First-principles data

Ir(111) with a quarter monolayer of O adsorbed at fcc hollows in a (2×2) pattern, surface Ir atom (bonded to 9 Ir, and to F of the adsorbate; 1.3 Å below the adsorbate-free surface's top heavy atom) beside intact adsorbed SiMe3F, surface coverage 0.98 nm⁻² by r²SCAN+rVV10 => shortest Ir-Ir bond distance 2.68 Å, upper end of the Ir–Ir bond-length range 2.72 Å, Ir(surface)-F(adsorbate) bond distance 2.36 Å